Calculated properties

LiTaIrAl in F-43m by DFT (PBEsol) → static ε_r 33.1